First-principles data

PBEsol ΔSCF on r2SCAN geometries predicts that Ru on Si's site in diamond cubic Si (Fd-3m) (charge 0, atom: Si with 1 Ru at 2.32 Å and 3 Si at 2.37 Å, 2.3 Å from the defect) (remark: such values missed their lab check; one k-point can split like atoms by about 0.3 eV; the frozen core may make Si's shifts 10 to 20% too large) has a ΔBE(Si 2p) vs. defect-free bulk of -0.21 eV.
PBEsol ΔSCF on HSE06 geometries predicts that a Si atom (bonded to 1 N at 1.77 Å and 3 Si at 2.34 to 2.45 Å; 0.7 Å into the Si from the interface) in a stack of nitrogen-containing SiO2 on the (110) surface of silicon (remark: atoms' shifts narrowly missed their lab check; one small model of the interface; the frozen core made Si's shifts 12% too large in test molecules) has a ΔBE(Si 2p) vs. the mean in the Si interior of 0.76 eV, an initial-state shift ΔE_B of the Si 2p level relative to its mean in the interior of the silicon of 0.52 eV and a final-state (relaxation) component of the Si 2p chemical shift referenced to the mean peak position inside the silicon of 0.24 eV.
r2SCAN ΔSCF on HSE06 geometries predicts that a Si atom (bonded to 2 O at 1.56 to 1.61 Å, 1 H at 1.65 Å and 1 N at 1.66 Å; 3.0 Å from the defect's centre; 1.4 Å into the amorphous SiO2 from the interface at the Si face (0001) of 4H-SiC) at an O vacancy (charge +2; 2.0 Å into the amorphous SiO2 from the interface at the Si face (0001) of 4H-SiC) in a stack of N-incorporated SiO2 on the polar surfaces of 4H-SiC (remark: atoms' shifts narrowly missed their lab check; one small model of the interface; atoms move off their sites; the frozen core made Si's shifts 12% too large in test molecules) has a ΔE_B(Si 2p) relative to the same atom in the defect-free system of 0.81 eV.
r2SCAN ΔSCF predicts that an oxygen divacancy (Vac_{O}–Vac_{O}) in sinoite (Si2N2O) (charge -2, atom: Si with 3 N at 1.75 to 1.96 Å and 1 Si at 2.31 Å, 1.3 Å from the defect) (remark: such values missed their lab check; the frozen core may make Si's shifts 10 to 20% too large) has a ΔBE(Si 2p) vs. defect-free bulk of -3.00 eV, an initial-state Si 2p binding-energy shift with respect to the pristine crystal of -2.02 eV and a core-hole screening component of the silicon 2p XPS chemical shift vs. the defect-free crystal of -0.98 eV.
PBEsol ΔSCF on HSE06 geometries predicts that the mean line of the regular Si atoms inside the amorphous SiO2 on the channel's upper face in a stack of Si(001)/SiO2/HfO2 stack (remark: one small model of the interface; the frozen core made Si's shifts 12% too large in test molecules; includes this model's interface dipole) has a ΔBE(Si 2p) vs. the mean in the Si interior of 3.45 eV.